We ran GGA-PBEsol on monoclinic AlAu3Ag in Cm (remark: doubtful: the cell and its end members may not have kept one structure) and found that its energy of mixing from Au4Al and Ag4Al in the I4/m structure is -31.71 meV/atom.